{"formula": "a Si dangling bond (backed by three C) near the interface of SiO2 on the polar faces of 4H-SiC", "case": "0.8 Å into the 4H-SiC from interface 1, the Si face, (0001), of 4H-SiC against SiO2, total charge 0, reaction: Si• + H2S → Si-SH + H", "xc": "DFT-r2SCAN", "remark": "one path at one site in one model; more than one step, with one saddle converged; not checked against measurements", "TS energy referenced to the separated reactants, neutral dangling bond and gas-phase H₂S [eV]": 2.22}